{"formula": "CdO₂Sr", "sg": "R3̄m, rhombohedral", "case": "lattice parameters set to SrCaO₂ values", "xc": "SevenNet-l3i5 (machine-learned potential)", "bulk modulus [GPa]": 84}